DFT results

[r²SCAN+rVV10] hydroxylated α-cristobalite SiO2(101) (single silanols, 4.9 OH/nm²), surface O atom (bonded to Si, and to Mo of the adsorbate; 0.5 Å below the adsorbate-free surface's top heavy atom) beside the adsorbed product of the step O-MoCl4* + NH3 → O-MoCl3(NH2)* + HCl (earlier: MoCl5 binds at O-H and loses Cl as HCl), coverage 0.61 per nm² (remark: the product may have lower forms): r(O-Si) = 1.66 Å, O–Mo bond length to the adsorbate = 1.80 Å